DFT results

compound; space group; system; theory; remark; result
PtRh2(100) surface; I4/mmm; 9.5 Å slab; HSE06 hybrid DFT; doubtful; electronic density of states near the Fermi level (within about 0.2 eV) 1.022 states/eV per atom
CHf2N3Ta2; P-3m1; -; DFT (PBEsol); -; "electronic density of states near the Fermi level (within about 0.2 eV) 0.317 states/eV per atom; shear modulus (VRH average) 170.2 GPa; E_VRH 432.4 GPa; elastic tensor component C11 584.1 GPa; elastic tensor component C12 179.1 GPa; elastic tensor component C13 171.5 GPa"
AgBi2CuIn2; F222; -; DFT (PBEsol); -; electronic density of states near the Fermi level (within about 0.2 eV) 0.381 states/eV per atom
BaZrIr; P4/nmm; (100) surface, 14.0 Å film; HSE06 hybrid DFT; -; electronic density of states near the Fermi level (within about 0.2 eV) 0.808 states/eV per atom
Au3Sb2(010) surface; Ibam; 17.0 Å slab; DFT (PBEsol); -; electronic density of states near the Fermi level (within about 0.2 eV) 0.442 states/eV per atom
PtAg3; R-3m; (11-20) surface, 4.2 Å film; WC; -; electronic density of states near the Fermi level (within about 0.2 eV) 0.691 states/eV per atom
fluorite protactinium(IV) oxide(111) surface; -; 12.5 Å slab; r2SCAN meta-GGA; -; electronic density of states near the Fermi level (within about 0.2 eV) 0.903 states/eV per atom
C2HfTi2(11-20) surface; R-3m; 7.9 Å slab; DFT (PBEsol); -; electronic density of states near the Fermi level (within about 0.2 eV) 0.691 states/eV per atom
LaCoNiP2; -; (100) film, about 8 Å thick, with Y for the outermost La; DFT (PBEsol); -; electronic density of states near the Fermi level (within about 0.2 eV) 0.634 states/eV per atom
Al2IrLa(11-20) surface; R3m; 4.4 Å slab; HSE06 hybrid DFT; -; electronic density of states near the Fermi level (within about 0.2 eV) 0.616 states/eV per atom
AgAuSb; F-43m; -; r2SCAN meta-GGA; -; "electronic density of states near the Fermi level (within about 0.2 eV) 0.335 states/eV per atom; mean Fermi speed 9.779 10⁵ m/s"
HfN2Sc(110) surface; P4/mmm; 6.7 Å slab; r2SCAN meta-GGA; -; electronic density of states near the Fermi level (within about 0.2 eV) 0.207 states/eV per atom